- BiRh$_{4}$La [F$\bar{4}$3m]: DFT (r2SCAN) electrons per atom (filled shells, La 5d) 2.3, band centre from the Fermi level (filled shells, La 5d) -2.86 eV, electrons per atom (filled shells, La 4f) 0.2, band centre from the Fermi level (filled shells, La 4f) -1.77 eV, electrons per atom (filled shells, Rh 4d) 8.3, band centre from the Fermi level (filled shells, Rh 4d) -2.31 eV
- AgFe$_{4}$Ti$_{5}$ [P4/mmm]: DFT (r2SCAN) electrons per atom (filled shells, Ti 3d) 2.9, band centre from the Fermi level (filled shells, Ti 3d) -2.07 eV, electrons per atom (filled shells, Fe 3d) 6.9, band centre from the Fermi level (filled shells, Fe 3d) -1.99 eV, electrons per atom (filled shells, Ag 4d) 9.7, band centre from the Fermi level (filled shells, Ag 4d) -5.45 eV
- Ir$_{3}$LuRa$_{4}$O$_{12}$ [R$\bar{3}$m]: DFT (r2SCAN) electrons per atom (filled shells, Lu 5d) 1.4, band centre from the Fermi level (filled shells, Lu 5d) -4.05 eV, electrons per atom (filled shells, Lu 4f) 14, band centre from the Fermi level (filled shells, Lu 4f) -3.08 eV, electrons per atom (filled shells, Ir 5d) 6.6, band centre from the Fermi level (filled shells, Ir 5d) -4.16 eV
- Rb$_{2}$ZrI$_{6}$O$_{18}$ [R$\bar{3}$]: DFT (r2SCAN) electrons per atom (filled shells, Rb 4p) 6.0, band centre from the valence band top (filled shells, Rb 4p) -8.11 eV, electrons per atom (filled shells, Zr 4d) 1.8, band centre from the valence band top (filled shells, Zr 4d) -3.65 eV, electrons per atom (filled shells, I 5p) 2.2, band centre from the valence band top (filled shells, I 5p) -4.96 eV